* bare Mo(110), O atom (in ClMoO; bonded to Mo, and to 3 Mo of the surface) of reacted MoOCl4 (split into ClMoO (on Mo) and 3 × Cl (on Mo)), coverage 0.89 per nm²: r2SCAN ΔSCF on r2SCAN+rVV10 geometries (remark: not checked against measurements; other products may be lower) O 1s core-electron binding energy shift (ΔCEBE) relative to O bound to Mo in an isolated MoOCl4 molecule once the adsorbate-free substrate's work function is added -3.71 eV, initial-state contribution to the O 1s core-level shift relative to O bonded to Mo in gas-phase MoOCl4, with the work function of the adsorbate-free surface added -1.23 eV, final-state contribution to the O 1s core-level shift relative to O bonded to Mo in gas-phase MoOCl4, with the work function of the adsorbate-free surface added -2.48 eV
* HfO2 on InAs(001) (In-term.), O atom (bonded to 3 Hf at 2.13 to 2.40 Å and 1 In at 2.19 Å; 1.6 Å into the amorphous HfO2 from the interface) in a stack: r2SCAN ΔSCF on HSE06 geometries (remark: atoms' shifts narrowly missed their lab check; one small model of the interface) O 1s CLS vs. mean BE inside a-HfO2 0.11 eV
* clean (111) surface of iridium, O atom (bonded to S) of intact adsorbed SO2, surface concentration Γ = 0.98 nm⁻²: r2SCAN ΔSCF on r2SCAN+rVV10 geometries (remark: not checked against measurements) O 1s core-electron binding energy shift (ΔCEBE) relative to O bound to S in an isolated SO2 molecule once the adsorbate-free substrate's work function is added -4.34 eV, initial-state contribution to the O 1s core-level shift relative to O bonded to S in gas-phase SO2, with the work function of the adsorbate-free surface added -0.83 eV, final-state contribution to the O 1s core-level shift relative to O bonded to S in gas-phase SO2, with the work function of the adsorbate-free surface added -3.51 eV
* bilayer of a-HfO2 on top of a-In2O3, O atom (bonded to 3 Hf at 1.99 to 2.14 Å; 5.3 Å into the amorphous HfO2 from the interface) in a stack: PBEsol ΔSCF on HSE06 geometries (remark: atoms' shifts narrowly missed their lab check; one small model of the interface; includes this model's interface dipole) O 1s CLS vs. mean BE inside a-In2O3 0.48 eV, initial-state O 1s core-level shift with respect to the average line position inside the a-In2O3 -0.03 eV, final-state part of the O 1s CLS (vs. a-In2O3 interior mean) 0.51 eV
* InGaZnO4 (amorphous, quench rate = 270 K/ps), O atom (neighbours Ga at 1.84 Å (which has 4 O), Zn at 2.00 Å (4 O), In at 2.11 Å (5 O)), quenched, defect-free, sample ID 1: r2SCAN ΔSCF (remark: not checked against measurements; a learned potential made the glass) O 1s chemical shift in binding energy, referenced to the average of all O sites in the defect-free film -0.39 eV
* hydroxylated α-Al2O3(0001) slab carrying 15.3 bridging OH groups per square nanometer of surface, O atom (in C8H8O2Ru; bonded to C; one of 2 alike) of the adsorbed product of the step Ru(chd)(CO)3 → Ru(chd)(CO)2* + CO (chd = 1,3-cyclohexadiene), surface concentration Γ = 0.73 nm⁻²: PBEsol ΔSCF on r2SCAN+rVV10 geometries (remark: not checked against measurements; the product may have lower forms) core-level O 1s binding-energy shift (relative to O bonded to C in gaseous Ru(chd)(CO)3) -1.89 eV
* bare RuAl(110), O atom (bonded to C, and to Al and Ru of the surface) of intact adsorbed HCHO, coverage 1.00 per nm²: RPBE ΔSCF on r2SCAN+rVV10 geometries (remark: not checked against measurements) O 1s core-electron binding energy shift (ΔCEBE) relative to O bound to C in an isolated HCHO molecule once the adsorbate-free substrate's work function is added -3.73 eV
* amorphous Ga-Zn oxide (Ga:Zn = 5:1), O atom (neighbours Ga at 1.84 Å (which has 4 O), Ga at 1.88 Å (4 O), Ga at 1.90 Å (5 O); 2.46 Å from the defect) at interstitial H (charge -1; as H on metal; nearest metals Ga at 1.6 Å, Ga at 2.1 Å, Ga at 3.0 Å, Ga at 3.1 Å and Zn at 3.3 Å): HSE06 ΔSCF on r2SCAN geometries (remark: not checked against measurements; a learned potential made the glass; usually not the lowest form at this charge; includes a lasting rearrangement of the glass; without the cell's charged background, about 0.2 eV higher per unit of positive charge) O 1s chemical shift in binding energy, referenced to the average of all O sites in the defect-free film -0.20 eV
* c-indium oxide, Cd-on-In substitution, charge -1, on the In site with 6 O at 2.13 to 2.23 Å, atom: O with 3 In at 2.11 to 2.17 Å and 1 Cd at 2.35 Å, 2.3 Å from the defect: r2SCAN ΔSCF (remark: such values missed their lab check) O 1s core-electron binding energy shift (ΔCEBE) relative to the pristine lattice -0.66 eV, initial-state O 1s binding-energy shift with respect to the pristine crystal -0.64 eV, ΔE_B(O 1s) due to final-state effects (vs. the pristine host) -0.02 eV
* Hf0.5Zr0.5O2/SiO2 (IL)/Si(001), mean line of the regular O atoms inside the amorphous SiO2 on the channel's lower face in a stack: HSE06 ΔSCF (remark: one small model of the interface; includes this model's interface dipole) O 1s core-level shift relative to the mean binding energy inside the amorphous SiO2 on the channel's top face 0.00 eV
* bilayer of a-Al2O3 on top of a-InGaZn4O7, O atom (bonded to 1 H at 0.96 Å, 1 Al at 1.90 Å and 1 In at 2.26 Å; bonded to the added H; 1.2 Å into the amorphous Al2O3 from the interface) at an O vacancy with added 2 H (charge +2; 0.1 Å into the amorphous Al2O3 from the interface) in a stack: PBEsol ΔSCF on HSE06 geometries (remark: atoms' shifts narrowly missed their lab check; one small model of the interface; includes a wider rearrangement of the stack; atoms move off their sites) O 1s core-level shift relative to the same atom in the defect-free structure 1.67 eV, initial-state part of the defect-induced O 1s BE shift (same atom, with vs. without the defect) 1.43 eV, screening part of the defect-induced O 1s core-level shift (same atom, with vs. without the defect) 0.24 eV
* Al2O3 on GaN(0001), O atom (bonded to 4 Al at 1.86 to 2.07 Å; 2.8 Å from the defect's centre; 3.8 Å into the amorphous Al2O3 from the interface at the N face (000-1) of GaN) at interstitial H (charge -1; 5.0 Å into the amorphous Al2O3 from the interface at the N face (000-1) of GaN) in a stack: PBEsol ΔSCF on HSE06 geometries (remark: atoms' shifts narrowly missed their lab check; one small model of the interface; the glass has partly ordered) O 1s core-level shift relative to the same atom in the defect-free structure -0.39 eV, initial-state part of the defect-induced O 1s BE shift (same atom, with vs. without the defect) -0.35 eV, screening part of the defect-induced O 1s core-level shift (same atom, with vs. without the defect) -0.04 eV
* m-phase HfO2(001) on an amorphous SiO2 layer, O atom (bonded to 1 Si at 1.67 Å and 1 Hf at 1.92 Å with an angle of 137°; bonded to the added Hf; 2.4 Å into the amorphous SiO2 from the interface) at interstitial Hf (charge -2; 1.1 Å into the amorphous SiO2 from the interface) in a stack: HSE06 ΔSCF (remark: atoms' shifts narrowly missed their lab check; one small model of the interface; includes a wider rearrangement of the stack; atoms move off their sites) O 1s core-level shift relative to the same atom in the defect-free structure -3.25 eV
* sinoite (disilicon dinitride oxide), O–F defect pair (O_N–F_O), charge -2, atom: O with 2 Si at 1.60 to 1.76 Å, 2.4 Å from the defect: r2SCAN ΔSCF (remark: such values missed their lab check) O 1s core-electron binding energy shift (ΔCEBE) relative to the pristine lattice -2.63 eV, initial-state O 1s binding-energy shift with respect to the pristine crystal -2.32 eV, ΔE_B(O 1s) due to final-state effects (vs. the pristine host) -0.31 eV
* 2H-tungsten diselenide, O–N defect pair (O_Se–N_Se), 2H polytype, at the measured lattice, charge -1, atom: O with 3 W at 2.09 Å and 1 N at 2.40 Å, part of the defect: r2SCAN ΔSCF (remark: such values missed their lab check) O 1s core-level binding energy shift relative to substitutional O on the Se site in charge state 0 -0.75 eV, initial-state O 1s binding-energy shift with respect to the O_Se defect with charge 0 -0.72 eV, final-state contribution to the O 1s core-level shift relative to O on the Se site in charge state 0 -0.03 eV
* bare (001) surface of C54-TiSi2, O atom (bonded to H and O) of intact adsorbed H2O2, surface concentration Γ = 0.64 nm⁻²: RPBE ΔSCF on r2SCAN+rVV10 geometries (remark: not checked against measurements; the thin slab distorts; the surface is metastable, as it has a lower form; at best metastable, as a reacted form is lower) O 1s binding energy shift vs. O bound to H and O in gaseous H2O2, after adding the work function of the adsorbate-free surface -5.87 eV
* α-cristobalite SiO2(101) with 4.9 single silanols per nm², O atom (in BCl3HHfO2; bonded to H, B and Hf) of the adsorbed product of the step B-O-H* + HfCl4 → B-O-HfCl3* + HCl (earlier: BCl3 binds at O-H and loses Cl as HCl, then H2O replaces the grafted group's Cl with OH, releasing HCl (twice)), coverage 0.61 per nm²: PBEsol ΔSCF on r2SCAN+rVV10 geometries (remark: not checked against measurements; the product may have lower forms) oxygen 1s core-electron binding energy shift (ΔCEBE) from O bonded to 2 H in gaseous H2O -0.50 eV
* wurtzite gallium nitride, O–B defect pair (O_N–B_Ga), charge +1, atom: O with 3 Ga at 1.92 to 1.93 Å, part of the defect: HSE06 ΔSCF on r2SCAN geometries (remark: such values missed their lab check) O 1s core-level binding energy shift relative to substitutional O on the N site in charge state +1 -0.90 eV
* bilayer of a-HfO2 on top of a-Al2O3, O atom (bonded to 2 Al at 1.81 to 1.84 Å and 1 Hf at 2.10 Å; 0.5 Å into the amorphous HfO2 from the interface) in a stack: r2SCAN ΔSCF on HSE06 geometries (remark: atoms' shifts narrowly missed their lab check; one small model of the interface) O 1s CLS vs. mean BE inside a-HfO2 0.27 eV
* ZrO2/SiO2 (IL)/Si(001), O atom (bonded to 1 Si at 1.59 Å and 1 Zr at 2.01 Å with an angle of 160°; 0.1 Å into the amorphous ZrO2 from the SiO2/ZrO2 interface nearest the channel's lower face) in a stack: r2SCAN ΔSCF on HSE06 geometries (remark: atoms' shifts narrowly missed their lab check; one small model of the interface; includes this model's interface dipole) O 1s core-level shift relative to the mean binding energy inside the amorphous SiO2 on the channel's top face -1.10 eV
* Ga2O3 with an amorphous structure, O atom (neighbours Ga at 1.90 Å (which has 4 O), Ga at 1.93 Å (4 O), Ga at 1.99 Å (4 O); 2.31 Å from the defect) at an O vacancy holding one H (charge +1; as H on metal; the missing O was bonded to 3 Ga; nearest metals Ga at 1.7 Å, Ga at 2.0 Å, Ga at 2.0 Å, Ga at 2.9 Å and Ga at 3.1 Å): LAK ΔSCF on r2SCAN geometries (remark: not checked against measurements; a learned potential made the glass; without the cell's charged background, about 0.2 eV higher per unit of positive charge) O 1s chemical shift in binding energy, referenced to the average of all O sites in the defect-free film 1.20 eV
* amorphous In-Ga-Zn oxide (In:Ga:Zn = 2:1:3), O atom (neighbours Ga at 1.86 Å (which has 4 O), Zn at 2.02 Å (4 O), Zn at 2.04 Å (4 O), In at 2.20 Å (5 O)), defect-free, quenched sample 2: r2SCAN ΔSCF (remark: not checked against measurements; a learned potential made the glass) O 1s chemical shift in binding energy, referenced to the average of all O sites in the defect-free film 0.74 eV
* Si-terminated bare CoSi2(111) surface (outermost trilayer Si-Co-Si), O atom (bonded to S) of intact adsorbed SOCl2, surface concentration Γ = 0.91 nm⁻²: RPBE ΔSCF on r2SCAN+rVV10 geometries (remark: not checked against measurements; at best metastable, as a reacted form is lower) O 1s core-electron binding energy shift (ΔCEBE) relative to O bound to S in an isolated SOCl2 molecule once the adsorbate-free substrate's work function is added -3.33 eV
* monoclinic ZrO2 (space group P21/c), Ge on Zr's site, charge 0, atom: O with 1 Ge at 1.86 Å and 2 Zr at 2.08 to 2.19 Å, 1.9 Å from the defect: PBEsol ΔSCF on r2SCAN geometries (remark: such values missed their lab check) O 1s binding energy shift with respect to the corresponding site in the pristine bulk 0.26 eV, O 1s XPS chemical shift vs. the mean of all oxygen sites in the defect-free crystal 0.03 eV
* non-crystalline In–Ga–Zn oxide with [In]:[Ga]:[Zn] = 3:1:2, O atom (neighbours Zn at 1.97 Å (which has 3 O), Zn at 2.00 Å (4 O), Zn at 2.09 Å (4 O), In at 2.10 Å (5 O); 2.43 Å from the defect) at an O vacancy (charge 0; the missing O was bonded to 2 In and 2 Zn; nearest metals Zn at 1.7 Å, In at 2.0 Å, Zn at 2.3 Å, In at 2.5 Å and In at 3.2 Å): HSE06 ΔSCF on r2SCAN geometries (remark: not checked against measurements; a learned potential made the glass; it may ionize in a larger cell) O 1s chemical shift in binding energy, referenced to the average of all O sites in the defect-free film 0.26 eV
* bilayer of a-SiO2 on top of a-InGaZnO4, O atom (bonded to 2 Ga at 1.81 to 1.82 Å with an angle of 112°; 1.8 Å from the defect's centre; 3.9 Å into the amorphous InGaZnO4 from the interface) at a Ga vacancy with added H (charge +1; spin moment 1 μB; 2.8 Å into the amorphous InGaZnO4 from the interface) in a stack: PBEsol ΔSCF on HSE06 geometries (remark: atoms' shifts narrowly missed their lab check; one small model of the interface; the mean of any spin-split line; includes a wider rearrangement of the stack) O 1s core-level shift with respect to the mean binding energy in the interior of a-InGaZnO4 without the defect -0.31 eV
* amorphous In-Ga-Zn oxide (In:Ga:Zn = 2:2:1), O atom (neighbours In at 2.02 Å (which has 5 O), In at 2.06 Å (5 O), In at 2.32 Å (6 O)), defect-free, quenched sample 3: LAK ΔSCF on r2SCAN geometries (remark: not checked against measurements; a learned potential made the glass) O 1s chemical shift in binding energy, referenced to the average of all O sites in the defect-free film -0.14 eV
* 4H-SiC/SiO2 heterostructure formed on the polar faces (model no. 2), O atom (bonded to 2 Si at 1.61 to 1.62 Å with an angle of 137°; 5.6 Å into the amorphous SiO2 from the interface at the C face (000-1) of 4H-SiC) in a stack: r2SCAN ΔSCF on HSE06 geometries (remark: atoms' shifts narrowly missed their lab check; one small model of the interface) O 1s CLS vs. mean BE inside a-SiO2 -0.05 eV
* In-Ga-O in the amorphous phase (In:Ga at. ratio 3:1), O atom (neighbours Ga at 1.91 Å (which has 5 O), In at 2.09 Å (5 O), In at 2.35 Å (6 O), In at 2.40 Å (6 O); 2.88 Å from the defect) at an O vacancy (charge +2; the missing O was bonded to 2 In and 1 Ga; nearest metals In at 2.1 Å, Ga at 2.4 Å, In at 2.8 Å, In at 3.1 Å and In at 3.5 Å): HSE06 ΔSCF on r2SCAN geometries (remark: not checked against measurements; a learned potential made the glass; includes a lasting rearrangement of the glass; without the cell's charged background, about 0.2 eV higher per unit of positive charge) O 1s chemical shift in binding energy, referenced to the average of all O sites in the defect-free film 0.12 eV
* clean (111) surface of copper, O atom (bonded to C; one of 2 alike) of intact adsorbed CoCp(CO)2, surface concentration Γ = 1.14 nm⁻²: r2SCAN ΔSCF on r2SCAN+rVV10 geometries (remark: not checked against measurements) core-level O 1s binding-energy shift (relative to O bonded to C in gaseous CoCp(CO)2, after adding the adsorbate-free surface's work function) -2.48 eV, initial-state part of the O 1s shift (relative to O bonded to C in gaseous CoCp(CO)2, after adding the adsorbate-free surface's work function) 0.52 eV, final-state (screening) part of the O 1s shift (relative to O bonded to C in gaseous CoCp(CO)2, after adding the adsorbate-free surface's work function) -3.00 eV
* In-Zn-O in the amorphous phase (In:Zn at. ratio 1:3), O atom (neighbours Zn at 1.97 Å (which has 4 O), Zn at 1.99 Å (4 O), Zn at 1.99 Å (4 O), In at 2.16 Å (5 O)), quenched, defect-free, sample ID 1: LAK ΔSCF on r2SCAN geometries (remark: not checked against measurements; a learned potential made the glass) O 1s chemical shift in binding energy, referenced to the average of all O sites in the defect-free film 0.50 eV
* amorphous SiO2 layer between (0001)-oriented ruthenium electrodes with an additional 1.1 oxygen atoms per square nanometre, O atom (bonded to 2 Si at 1.59 to 1.62 Å with an angle of 161°; 5.0 Å into the amorphous SiO2 from the electrode's outer plane) in a stack: r2SCAN ΔSCF (remark: atoms' shifts narrowly missed their lab check; one small model of the interface; the shift's zero is unsure by a few tenths of an eV) O 1s BE shift (reference: mean peak position in amorphous SiO2, 3–5.5 Å from the metal) 0.66 eV